Calculated properties

## SiC: 4H-SiC with 1 B, 2 C and 1 O added, and 1 Si removed, in charge state −1, structure 29fdfd
PBEsol results
energy from the start: -2.14 eV

## Mg$_8$Os$_3$SiH$_{18}$ [#221]
DFT-HSE06 results
calculated band gap: 3.15 eV

## (11$\bar{2}$1) Pt$_3$P$_2$ surface [#191]
DFT-r2SCAN results
surface energy: 0.18 J/m2

## Ti$_2$InB$_2$ [#187]
DFT-PBE results
magnetic moment: 0.00 μB/atom

## CaAgP$_3$O$_9$ [#2]
DD-r2SCANH with spin-orbit coupling results
calculated band gap: 7.20 eV

## monazite-(Nd) (neodymium orthophosphate)
a learned potential, on slabs that it relaxed and DFT didn't results
mean surface energy of the equilibrium shape, from slabs that a learned potential relaxed and DFT didn't: 0.95 J/m²
share of the equilibrium shape on its main form of face, from slabs that a learned potential relaxed and DFT didn't: 44 %
flatness of the equilibrium shape, from slabs that a learned potential relaxed and DFT didn't: 1.03
elongation of the equilibrium shape, from slabs that a learned potential relaxed and DFT didn't: 1.91
sphericity of the equilibrium shape, from slabs that a learned potential relaxed and DFT didn't: 0.88

## LaRuGe [#129]
DFT-r2SCAN results
magnetic moment: 0.00 μB/atom

## (011) AcGaGe surface [#74]
DFT-r2SCAN results
surface energy: 0.94 J/m2

## (0001) CsLaO$_2$ surface [#164]
DFT-r2SCAN results
semilocal ionisation energy: 1.69 eV
semilocal electron affinity: -0.04 eV

## alpha-arsenic(III) telluride [#12]
r2SCAN+rVV10 results
magnetic moment: 0.00 μB/atom

## UCu2Sn2 [P4/nmm]
DFT-r2SCAN results
calculated band gap: 0.00 eV

## niobium-doped MoS$_2$ containing 50 mol% WS$_2$, with a dopant concentration of 10^19.1 cm⁻³, after growth in 10^−3.5 bar of hydrogen at 900 °C and anion share 0.4 followed by annealing at 425 °C
r2SCAN results
remark: hydrogen from H2 or its compound with the anion, whichever gives it the lower chemical potential; in holes, at the solubility limit
log10 of the doping limit per cm³: 20.46